HSE06 run on tetragonal germanium(IV) oxide, Sb_{i} migration, path: the lowest for long-range travel, charge +3 (remark: a rival form or path lies close; not checked against measurements) finished: volume of migration, defined as +∂E_m/∂p = 1.4 Å³, rate of change of the diffusion barrier with equibiaxial tensile strain in the (001) plane = -218 meV/%, lower limit over orientations of the slope of hopping barrier versus tensile strain, uniaxial loading along [100] = -129 meV/%, maximum strain derivative of the migration barrier over orientations, uniaxial stress along [100] (tensile strain positive) = 10 meV/%
PBEsol run on C-type scandium sesquioxide, Va_{Sc}-mediated Mg_{Sc} diffusion, path: the lowest for long-range travel, charge -4 (remark: the pair may not be bound; a rival form or path lies close; not checked against measurements) finished: volume of migration, defined as +∂E_m/∂p = 3.2 Å³, lowest slope of migration energy vs. tensile biaxial strain in the (001) plane among hop orientations = -172 meV/%, highest slope of migration energy vs. tensile biaxial strain in the (001) plane among hop orientations = 89 meV/%, lower limit over orientations of the slope of hopping barrier versus tensile strain, uniaxial loading along [110] = -94 meV/%, maximum strain derivative of the migration barrier over orientations, uniaxial stress along [110] (tensile strain positive) = 54 meV/%